Calculated properties

Within r2SCAN, V substituting for Ta in amorphous Ni₅₀Ta₅₀ (sample mean, one value per site) (remark: not checked against measurements; a learned potential made the glass; only 2 sites gave a value; sites were chosen for an easy hop of the host's atom) is found to have a binding energy to a neighboring Ta vacancy (positive = attractive) of -0.34 eV and an activation barrier for a jump into an adjacent vacant Ta site of 0.27 eV. Y on Ta's site in amorphous TaB2 (mean over sites) was studied in RPBE on r²SCAN geometries (remark: not checked against measurements; a learned potential made the glass; sites were chosen for an easy hop of the host's atom), where its binding energy to a neighboring Ta vacancy (positive = attractive) equals 0.28 eV, its activation barrier for a jump into an adjacent vacant Ta site equals 1.23 eV and its ΔQ relative to Ta self-diffusion (ΔE_m − E_b, vacancy mechanism, E_b > 0 for attraction) equals -0.89 eV. Zn_Ta in a-Ta₇₅Si₂₅ (sample mean, one value per site) was studied in r2SCAN (remark: not checked against measurements; a learned potential made the glass; sites were chosen for an easy hop of the host's atom), where its binding energy to a neighboring Ta vacancy (positive = attractive) equals 0.15 eV.